1. bare amorphous Al2O3, one impact of a neutral 50 eV Ar atom, incident along the normal, on a line that passes 0.83 Å from O 1.5 Å below the top and 1.21 Å from Al 1.9 Å below the top, slab at 0 K: r2SCAN molecular dynamics (remark: one trajectory, not a mean; a learned potential made the glass) Ar projectile depth at deepest penetration (from the topmost host atom, positive downward) 5.11 Å, minimum projectile–Al distance along the trajectory 1.62 Å, minimum projectile–O distance along the trajectory 1.54 Å, energy of the most energetic Al recoil in the target 7.17 eV, energy of the most energetic O recoil in the target 12.88 eV
2. hexagonal lanthanum oxide, Y substituting for La, charge -1, spin 1/2, about Cs symmetry, nucleus: La with 7 O at 2.35 to 2.83 Å, 3.83 Å from the atom with the most spin, mean of 2 alike: r2SCAN on HSE06 geometries (remark: hardly checked against measurements for such a metal; the defect's images may have set the spin's place; the orbital term is left out, and may be large; the isotropic part lacks core polarization) ¹³⁹La isotropic hyperfine coupling constant -6.32 MHz, anisotropic ¹³⁹La hyperfine coupling constant b (A∥ = a + 2b) 3.74 MHz
3. gas-phase insertion MoHCp(CO)3 + SiH2 → Mo(SiH3)Cp(CO)3: transition-state theory with Eckart tunneling on ωB97M-V//ωB97X-D3(BJ) (remark: this method missed its lab check on rates; a lower saddle may exist; one step's saddle wasn't found in DFT; overstated, as the saddle lies below the reactants; may be far slower at low pressure) log10(k_∞/k_coll) at 100 °C 0.0, log10(k_∞/k_coll) at 200 °C -0.1, log10(k_∞/k_coll) at 300 °C -0.4, log10(k_∞/k_coll) at 400 °C -0.9
4. molybdenum (space group Im-3m), K in solid solution: r²SCAN (remark: this method missed its lab check on differences between solutes) Q_vac (equilibrium, from the most stable site) 3.91 eV
5. hafnium-doped 2H-MoSe2 (P63/mmc) at a doping level of 6.7×10²⁰ atoms/cm³ (4.17% Mo-site substitution), layered bulk, neutral dopants in a periodic supercell, undoped r2SCAN+rVV10 lattice parameters, without SOC: TASK on r2SCAN+rVV10 geometries (remark: not checked against measurements; its carriers are neither clearly free nor bound) conduction-band shift ΔE_c relative to the undoped crystal, aligned at the host cores 0.038 eV, conduction-band-edge spectral weight after doping 94 %, Hf character at the bottom of the conduction band 0.2 %
6. amorphous In-Ga-Zn oxide (In:Ga:Zn = 5:1:3), Zn atom (bonded to 4 O; 2.91 Å from the defect) at an O vacancy with one H 3.7 Å away (charge +1; as H on metal; the missing O was bonded to 3 In and 1 Zn; the metals nearest to the vacant site are Zn at 1.6 Å, In at 2.1 Å, In at 2.6 Å, Zn at 3.0 Å and In at 3.0 Å): r²SCAN (remark: not checked against measurements; a learned potential made the glass; without the cell's charged background, about 0.2 eV higher per unit of positive charge; with the core hole its sign may differ) initial-state chemical shift of the Zn 1s binding energy from its mean in the defect-free film -0.04 eV, initial-state zinc 1s core-electron binding energy minus that of the same atom without the defect 0.13 eV
7. overlayer of Al2O3 on (001)-oriented In0.5Ga0.5As terminated by arsenic atoms, Al atom (bonded to 5 O at 1.78 to 1.98 Å; bonded to the added O; 1.6 Å into the amorphous Al2O3 from the interface) at an As dangling bond (backed by one Al, one Ga and one In) with added OH (charge 0; 0.6 Å into the In0.5Ga0.5As from the interface) in a stack: PBEsol ΔSCF on HSE06 geometries (remark: atoms' shifts narrowly missed their lab check; one small model of the interface; the alloy is an ordered stand-in; the frozen core made Al's shifts 12% off in test molecules) Al 2p BE shift vs. the same atom without the defect 0.32 eV, initial-state contribution to the Al 2p core-level shift relative to the same atom without the defect -0.12 eV, screening part of the defect-induced Al 2p core-level shift (same atom, with vs. without the defect) 0.44 eV
8. ferroelectric Pca2_1 Hf0.5Zr0.5O2(001) film sandwiched between O-terminated IrO2(100) electrodes under short-circuit conditions, 8 cation planes thick, ordered alloy, rutile IrO2 strained to fit the film, abrupt single-domain model, polarization counted from cubic fluorite, with 1 O added for each outermost cation at its top interface, polarized away from the top interface: TASK on r2SCAN+rVV10 geometries (remark: not checked against measurements; the film became distorted at an interface; the reference film became distorted at an interface) ΔΦ_Bn (top interface, vs. stoichiometric interface) 0.30 eV